First-principles data

triclinic MnInCr2O6 [P1]
functional: r2SCAN+U
elastic stiffness C45: -2.7 GPa
elastic stiffness C46: 9.7 GPa
elastic stiffness C56: -6.0 GPa

CaMg14CoO16 [P4/mmm]
functional: r2SCAN+U
elastic stiffness C11: 302 GPa
elastic stiffness C12: 95.3 GPa
elastic stiffness C13: 93.1 GPa
elastic stiffness C33: 295 GPa
elastic stiffness C44: 139 GPa
elastic stiffness C66: 141 GPa

BaSrAl4 [Imm2]
functional: r2SCAN meta-GGA
elastic stiffness C11: 89.5 GPa
elastic stiffness C12: 19.5 GPa
elastic stiffness C13: 21.8 GPa
elastic stiffness C22: 93.2 GPa
elastic stiffness C23: 28.8 GPa
elastic stiffness C33: 62.1 GPa

monoclinic Ba8Zn2In3 [P2/m]
functional: r2SCAN meta-GGA
elastic stiffness C44: 2.7 GPa
elastic stiffness C55: 6.0 GPa
elastic stiffness C66: 4.7 GPa
elastic stiffness C15: -4.1 GPa
elastic stiffness C25: 0.2 GPa
elastic stiffness C35: 4.3 GPa

rhombohedral Fe6Si [R-3m]
functional: r2SCAN meta-GGA
elastic stiffness C11: 310 GPa
elastic stiffness C12: 117 GPa
elastic stiffness C13: 63.6 GPa
elastic stiffness C33: 372 GPa
elastic stiffness C44: 38.4 GPa
elastic stiffness C14: 39.0 GPa

rhombohedral Ba2CaC6O6N6 [R-3]
functional: r2SCAN meta-GGA
elastic stiffness C11: 163 GPa
elastic stiffness C12: 54.1 GPa
elastic stiffness C13: 33.4 GPa
elastic stiffness C33: 53.7 GPa
elastic stiffness C44: 10.6 GPa
elastic stiffness C14: -6.8 GPa

monoclinic Pd2PtAu8 [C2/m]
functional: r2SCAN meta-GGA
elastic stiffness C44: 45.5 GPa
elastic stiffness C55: 23.9 GPa
elastic stiffness C66: 45.2 GPa
elastic stiffness C15: -10.9 GPa
elastic stiffness C25: 0.8 GPa
elastic stiffness C35: 10.6 GPa

monoclinic ordered Ta2.5Nb0.5C2 [C2/m]
functional: r2SCAN meta-GGA
elastic stiffness C44: 171 GPa
elastic stiffness C55: 120 GPa
elastic stiffness C66: 137 GPa
elastic stiffness C15: 7.4 GPa
elastic stiffness C25: -6.6 GPa
elastic stiffness C35: 11.3 GPa